{"compound": "Mo-Ru-Al compound Mo₂RuAl₉", "space_group": "P312", "method": "r2SCAN+SOC", "density of states within about 0.4 eV of the Fermi level [states/eV per atom]": 0.369}
{"compound": "Ta₂NbCN₂", "space_group": "Imm2", "method": "HSE", "density of states within about 0.4 eV of the Fermi level [states/eV per atom]": 0.173}
{"compound": "ordered FeSi₀.₅Ge₀.₅", "space_group": "P4/mmm", "method": "sX-LDA", "density of states within about 0.4 eV of the Fermi level [states/eV per atom]": 0.130}
{"compound": "Sn₄Ge₇Si", "space_group": "P3m1", "method": "SOGGA", "density of states within about 0.4 eV of the Fermi level [states/eV per atom]": 0.173}
{"compound": "Rh-Al compound Rh₂Al₃", "space_group": "I4/mmm", "method": "r²SCAN", "density of states within about 0.4 eV of the Fermi level [states/eV per atom]": 0.461, "highest zone-centre vibration of the computed cell [cm⁻¹]": 389.1}
{"compound": "WIn2AsO8", "space_group": "Cmmm", "system": "on the lattice of WIn2SbO8", "method": "r²SCAN", "density of states within about 0.4 eV of the Fermi level [states/eV per atom]": 0.103}
{"compound": "Cr8NiPd", "space_group": "Cmmm", "method": "LDA", "density of states within about 0.4 eV of the Fermi level [states/eV per atom]": 0.989, "largest spin moment on one atom [μB]": 0.018}
{"compound": "La-Pt-Cu-Ag compound La₄Pt₂Cu₃Ag₃", "space_group": "Fmm2", "method": "r²SCAN", "density of states within about 0.4 eV of the Fermi level [states/eV per atom]": 0.621, "highest zone-centre vibration of the computed cell [cm⁻¹]": 208.9}
{"compound": "Pt₃NbSe₂Te₆", "space_group": "P3m1", "method": "r2SCAN-L", "density of states within about 0.4 eV of the Fermi level [states/eV per atom]": 0.586}
{"compound": "V2Se3Te", "space_group": "P-6m2", "system": "on the lattice of Mo2Se3Te", "method": "LDA", "density of states within about 0.4 eV of the Fermi level [states/eV per atom]": 0.732, "spin polarisation near the Fermi level [%]": -8.52, "largest spin moment on one atom [μB]": 0.677}
{"compound": "lutetium manganese nickel germanide (Lu₂Mn₃NiGe₄)", "space_group": "C222", "method": "r²SCAN", "density of states within about 0.4 eV of the Fermi level [states/eV per atom]": 0.587, "spin polarisation near the Fermi level [%]": -27.38, "largest spin moment on one atom [μB]": 3.578}
{"compound": "Nb-Pt-Pd compound NbPtPd₄", "space_group": "P2/m", "method": "r2SCAN-L", "density of states within about 0.4 eV of the Fermi level [states/eV per atom]": 0.708}
{"compound": "Nb₃SeO₈", "space_group": "C2/m", "method": "LDA", "density of states within about 0.4 eV of the Fermi level [states/eV per atom]": 0.608}
{"compound": "GeSi₅C₅Sn", "space_group": "P3m1", "system": "under 20 GPa", "method": "r²SCAN", "density of states within about 0.4 eV of the Fermi level [states/eV per atom]": 0.106}
{"compound": "ScCoC2", "space_group": "Amm2", "method": "r²SCAN", "density of states within about 0.4 eV of the Fermi level [states/eV per atom]": 0.400}
{"compound": "Mg-Zr-Ni compound MgZrNi₂", "space_group": "Immm", "method": "HSE", "density of states within about 0.4 eV of the Fermi level [states/eV per atom]": 0.561}
{"compound": "Pd-Pt-In compound PdPt₇In₄", "space_group": "P1̄", "method": "HSEsol", "density of states within about 0.4 eV of the Fermi level [states/eV per atom]": 0.267, "energy of mixing from Pd2In and Pt2In in the C2/m structure [meV/atom]": -9.952}
{"compound": "AgGeSeS₂", "space_group": "C2/m", "method": "GGA-PBEsol", "density of states within about 0.4 eV of the Fermi level [states/eV per atom]": 0.422}
{"compound": "PdNb₂S₄Te₂", "space_group": "C2/m", "method": "rVV10", "density of states within about 0.4 eV of the Fermi level [states/eV per atom]": 0.274, "shear modulus (Hill average) [GPa]": 16.43, "Young's modulus (Hill average) [GPa]": 43.08, "highest zone-centre vibration of the computed cell [cm⁻¹]": 347.2, "Poisson's ratio (Hill average)": 0.311}
{"compound": "WNb2AlC2", "space_group": "P3m1", "method": "LAK", "density of states within about 0.4 eV of the Fermi level [states/eV per atom]": 0.400}
{"compound": "In5Al2As4Bi3", "space_group": "R3m", "method": "GGA-PBEsol", "density of states within about 0.4 eV of the Fermi level [states/eV per atom]": 0.110}
{"compound": "Ti-Cu-Ag-Al compound Ti₄CuAgAl₆", "space_group": "C2/m", "method": "SOGGA", "density of states within about 0.4 eV of the Fermi level [states/eV per atom]": 0.524}
{"compound": "Hf-Zr-Co-Sn compound HfZr₂Co₆Sn₃", "space_group": "Immm", "method": "HSE", "density of states within about 0.4 eV of the Fermi level [states/eV per atom]": 0.328, "spin polarisation near the Fermi level [%]": -39.48, "largest spin moment on one atom [μB]": 1.509}
{"compound": "Sc-Co-Ni-Zn compound Sc₆CoNi₃Zn₂", "space_group": "I4mm", "system": "(001) biaxial strain, ε∥ = +1.6%, ε⊥ = 0", "method": "optB86b-vdW", "density of states within about 0.4 eV of the Fermi level [states/eV per atom]": 0.737}